amorphous Ga2O3, Ga atom (bonded to 6 O; 3.48 Å from the defect) at an O vacancy (charge 0; the missing O was bonded to 3 Ga; nearest metals Ga at 1.5 Å, Ga at 1.6 Å, Ga at 2.1 Å, Ga at 3.2 Å and Ga at 3.4 Å)
functional: r²SCAN
remark: such values missed their lab check; a learned potential made the glass
C_Q(⁷¹Ga): -13.5 MHz
EFG tensor asymmetry: 0.67

amorphous Ga-Zn oxide (Ga:Zn = 5:1), Ga atom (bonded to 4 O; 2.29 Å from the defect) at interstitial H (charge -1; as H on metal; nearest metals Ga at 1.6 Å, Ga at 2.3 Å, Ga at 2.6 Å, Ga at 3.0 Å and Ga at 3.2 Å)
functional: r²SCAN
remark: such values missed their lab check; a learned potential made the glass; usually not the lowest form at this charge
C_Q(⁷¹Ga): -12.9 MHz
EFG tensor asymmetry: 0.56

amorphous In-Ga oxide (In:Ga = 1:5), Ga atom (bonded to 4 O at 1.81 to 1.91 Å), defect-free, quenched sample 8
functional: HSE06 on r2SCAN geometries
remark: such values missed their lab check; a learned potential made the glass
C_Q(⁷¹Ga): -16.0 MHz

amorphous gallium-zinc oxide (1:1 Ga:Zn), Ga atom (with a share of the trapped electrons; neighbours O at 1.90, 1.91 and 2.09 Å; nearest metal Zn at 2.52 Å; 1.62 Å from the defect) at an O vacancy (charge 0; the missing O was bonded to 2 Ga and 1 Zn; nearest metals Zn at 1.5 Å, Ga at 1.6 Å, Ga at 2.5 Å, Zn at 3.0 Å and Ga at 3.3 Å)
functional: HSE06 on r2SCAN geometries
remark: such values missed their lab check; a learned potential made the glass; the sign means little, as η is near 1
C_Q(⁷¹Ga): -32.9 MHz
EFG tensor asymmetry: 1

a-In–Ga–Zn–O with cation ratio In:Ga:Zn = 1:3:2, Ga atom (bonded to 4 O; 3.29 Å from the defect) at interstitial H (charge -1; as H on metal; nearest metals Ga at 1.6 Å, Zn at 1.8 Å, Ga at 3.1 Å, In at 3.2 Å and Ga at 3.3 Å)
functional: r²SCAN
remark: such values missed their lab check; a learned potential made the glass; usually not the lowest form at this charge
C_Q(⁷¹Ga): 12.6 MHz
EFG tensor asymmetry: 0.11

amorphous gallium-zinc oxide (1:2 Ga:Zn), Ga atom (bonded to 4 O; 2.44 Å from the defect) at interstitial H (charge +1; as a hydroxyl; nearest metals Ga at 2.3 Å, Zn at 2.4 Å, Ga at 2.4 Å, Ga at 2.6 Å and Zn at 2.7 Å)
functional: LAK on r2SCAN geometries
remark: such values missed their lab check; a learned potential made the glass; the sign means little, as η is near 1
C_Q(⁷¹Ga): 12.5 MHz

amorphous gallium-zinc oxide (2:1 Ga:Zn), Ga atom (bonded to 5 O; to 4 O without the defect; 3.77 Å from the defect) at an O vacancy (charge 0; the missing O was bonded to 2 Ga and 1 Zn; nearest metals Ga at 1.5 Å, Ga at 1.6 Å, Zn at 2.4 Å, Zn at 3.1 Å and Ga at 3.2 Å)
functional: LAK on r2SCAN geometries
remark: such values missed their lab check; a learned potential made the glass
C_Q(⁷¹Ga): 17.8 MHz

amorphous phase of InGaZnO₄ (3 K/ps quench), Ga atom (bonded to 4 O; 3.31 Å from the defect) at an O vacancy (charge +2; the missing O was bonded to 2 In and 1 Ga; nearest metals In at 2.0 Å, Ga at 2.1 Å, Ga at 2.5 Å, In at 2.7 Å and Ga at 3.3 Å)
functional: LAK on r2SCAN geometries
remark: such values missed their lab check; a learned potential made the glass
C_Q(⁷¹Ga): 12.0 MHz

amorphous In-Ga oxide (In:Ga = 1:2), Ga atom (bonded to 4 O at 1.81 to 1.90 Å) (the lower in coupling of 2 such), defect-free, quenched sample 6
functional: r²SCAN
remark: such values missed their lab check; a learned potential made the glass
C_Q(⁷¹Ga): -16.4 MHz
EFG tensor asymmetry: 0.74

amorphous In-Ga-Zn oxide (In:Ga:Zn = 2:3:1), Ga atom (bonded to 5 O; 3.81 Å from the defect) at an O vacancy holding two H (charge 0; as two H on metals; the missing O was bonded to 1 In and 2 Ga; nearest metals Ga at 1.8 Å, In at 2.2 Å, Ga at 2.4 Å, Ga at 3.4 Å and Ga at 3.8 Å)
functional: r²SCAN
remark: such values missed their lab check; a learned potential made the glass
C_Q(⁷¹Ga): -34.3 MHz
EFG tensor asymmetry: 0.51

amorphous In-Ga oxide (In:Ga = 2:1), Ga atom (with a share of the trapped electrons; neighbours O at 1.90, 2.00 and 2.06 Å; H at 1.79 Å; nearest metal In at 2.75 Å; 1.5 Å from the defect) at an O vacancy holding one H (charge -1; as H on metal; the missing O was bonded to 2 In and 1 Ga; nearest metals Ga at 1.5 Å, In at 2.0 Å, In at 2.6 Å, In at 3.2 Å and Ga at 3.2 Å)
functional: LAK on r2SCAN geometries
remark: such values missed their lab check; a learned potential made the glass; it may ionize in a larger cell; metals trap two of the electrons, and in HSE06 such forms are almost never as stable as charge +1
C_Q(⁷¹Ga): -13.6 MHz
EFG tensor asymmetry: 0.37

a-In–Ga–Zn–O with cation ratio In:Ga:Zn = 1:4:1, Ga atom (bonded to 5 O; to 4 O without the defect; 3.66 Å from the defect) at an O vacancy holding one H (charge -1; as H on metal; the missing O was bonded to 1 In, 1 Ga and 1 Zn; nearest metals Ga at 1.7 Å, In at 2.0 Å, Zn at 2.2 Å, Ga at 3.2 Å and Ga at 3.7 Å)
functional: HSE06 on r2SCAN geometries
remark: such values missed their lab check; a learned potential made the glass; metals trap two of the electrons, and in HSE06 such forms are almost never as stable as charge +1
C_Q(⁷¹Ga): -20.0 MHz

a-In–Ga–Zn–O with cation ratio In:Ga:Zn = 4:2:3, Ga atom (bonded to 4 O; 3.40 Å from the defect) at an O vacancy (charge 0; the missing O was bonded to 2 In and 2 Zn; nearest metals Zn at 1.8 Å, In at 1.9 Å, Zn at 2.1 Å, In at 2.4 Å and Ga at 3.4 Å)
functional: r²SCAN
remark: such values missed their lab check; a learned potential made the glass
C_Q(⁷¹Ga): 15.1 MHz
EFG tensor asymmetry: 0.17

a-In–Ga–Zn–O with cation ratio In:Ga:Zn = 1:3:6, Ga atom (bonded to 4 O at 1.81 to 1.89 Å), melt-quench model no. 6, without defects
functional: HSE06 on r2SCAN geometries
remark: such values missed their lab check; a learned potential made the glass
C_Q(⁷¹Ga): 18.4 MHz

amorphous In-Ga-Zn oxide (In:Ga:Zn = 3:1:2), Ga atom (bonded to 4 O; 2.34 Å from the defect) at interstitial H (charge -1; as a hydroxyl; nearest metals Ga at 2.3 Å, Zn at 2.5 Å, In at 2.6 Å, In at 2.8 Å and Zn at 2.8 Å)
functional: r²SCAN
remark: such values missed their lab check; a learned potential made the glass; it may ionize in a larger cell; metals trap two of the electrons, and in HSE06 such forms are almost never as stable as charge +1
C_Q(⁷¹Ga): 35.3 MHz
EFG tensor asymmetry: 0.30

a-In–Ga–Zn–O with cation ratio In:Ga:Zn = 2:1:3, Ga atom (bonded to 3 O; to 4 O without the defect; 1.34 Å from the defect) at an O vacancy with one H 3.6 Å away (charge -1; as H on metal; the missing O was bonded to 1 In, 2 Ga and 1 Zn; the metals nearest to the vacant site are Ga at 1.3 Å, In at 1.7 Å, Zn at 2.7 Å, Ga at 3.1 Å and Zn at 3.3 Å)
functional: HSE06 on r2SCAN geometries
remark: such values missed their lab check; a learned potential made the glass; metals trap two of the electrons, and in HSE06 such forms are almost never as stable as charge +1
C_Q(⁷¹Ga): 17.8 MHz

a-In–Ga–Zn–O with cation ratio In:Ga:Zn = 1:2:1, Ga atom (bonded to 4 O; 2.46 Å from the defect) at interstitial H (charge +1; as a hydroxyl; nearest metals Ga at 2.4 Å, Ga at 2.5 Å, In at 2.6 Å, Ga at 2.7 Å and In at 3.0 Å)
functional: LAK on r2SCAN geometries
remark: such values missed their lab check; a learned potential made the glass
C_Q(⁷¹Ga): 15.5 MHz